Crystal; Space group; Case; Theory; Remark; Result
Pb3S2Se; Immm; (001)-oriented surface, 12.7 Å thin film; GGA-PBEsol; -; "avg. NN distance r_NN 2.791 Å; distance between the top and bottom atomic planes of the slab 10.59 Å; separation of the closest pair of atoms 2.757 Å"
AlVC2; P63mc; (11-20) surface, 4.9 Å film; GGA-PBEsol; -; "avg. NN distance r_NN 1.872 Å; distance between the top and bottom atomic planes of the slab 3.427 Å; separation of the closest pair of atoms 1.813 Å"
Ni3Sn4; C2/m; (001)-oriented surface, 10.2 Å thin film; GGA-PBE; -; "avg. NN distance r_NN 2.569 Å; distance between the top and bottom atomic planes of the slab 8.264 Å; separation of the closest pair of atoms 2.492 Å"
HgN2Si; P3m1; (11-20)-oriented surface, 6.3 Å thin film; GGA-PBE; doubtful: the cells may differ in a second way, such as a distortion that only some of them made, so their differences needn't come from the stated change; "avg. NN distance r_NN 1.846 Å; distance between the top and bottom atomic planes of the slab 6.501 Å; separation of the closest pair of atoms 1.755 Å"
Mo2Ni3P; P6_3/mmc; (10-10)-oriented surface, 8.1 Å thin film; GGA-PBEsol; -; "avg. NN distance r_NN 2.372 Å; distance between the top and bottom atomic planes of the slab 6.833 Å; separation of the closest pair of atoms 2.210 Å"
MoSe4Ta; Cm; ultrathin sheet, 3L; r²SCAN+rVV10; -; "avg. NN distance r_NN 2.551 Å; thickness t measured between outermost atomic centres 16.17 Å; avg. interlayer spacing 6.412 Å"
NiPtSi2Ti2; Pmc2_1; (010)-oriented surface, 7.2 Å thin film; GGA-PBE; -; "avg. NN distance r_NN 2.435 Å; distance between the top and bottom atomic planes of the slab 5.730 Å; separation of the closest pair of atoms 2.300 Å"
AlCo2Ta; P4/mmm; (110)-oriented surface, 7.9 Å thin film; GGA-PBEsol; -; "avg. NN distance r_NN 2.487 Å; distance between the top and bottom atomic planes of the slab 6.181 Å; separation of the closest pair of atoms 2.438 Å"
3R-molybdenum diselenide; -; ultrathin sheet, 1 ML; PBE+D3(BJ); -; "avg. NN distance r_NN 2.531 Å; thickness t measured between outermost atomic centres 3.354 Å; a 3.283 Å"
WZ indium phosphide; -; (10-10)-oriented surface, 7.1 Å thin film; LDA; -; "avg. NN distance r_NN 2.468 Å; distance between the top and bottom atomic planes of the slab 5.300 Å; separation of the closest pair of atoms 2.431 Å"
L10 FePt; P4/mmm; (110) surface, 7.6 Å film; GGA-PBEsol; -; "avg. NN distance r_NN 2.607 Å; distance between the top and bottom atomic planes of the slab 5.627 Å; separation of the closest pair of atoms 2.606 Å"
AuPdSn2; P-3m1; (11-20)-oriented surface, 4.2 Å thin film; GGA-PBE; -; "avg. NN distance r_NN 2.728 Å; distance between the top and bottom atomic planes of the slab 2.954 Å; separation of the closest pair of atoms 2.706 Å"